Calculated properties

With ωB97M-V//PBE0-D3(BJ), we obtain for the gas-phase reaction TiF2Cl2 → TiF2Cl + Cl an enthalpy of bond dissociation at 298 K of 367.4 kJ/mol, a ΔG<sub>r</sub> at 298 K and 1 bar of 325 kJ/mol, a ΔG<sub>r</sub> at 500 K and 1 bar of 296 kJ/mol and a ΔG<sub>r</sub> at 700 K and 1 bar of 268 kJ/mol.